crystal	system	method	remark	trap energy ET − EV for the +2/+1 transition, with respect to the a-InGaZnO₄ valence band [eV]
near-interface O vacancy with 2 N substituted for 2 O beside it, for amorphous SiO₂ on amorphous InGaZnO₄	1.3 Å into the a-InGaZnO₄ from interface 1	TASK	one site in one model; a metastable level in HSE06; the glass itself may hold the carrier; includes a wider rearrangement of the stack; an unsure charge correction; the same calculation in HSE06 missed its lab check	0.96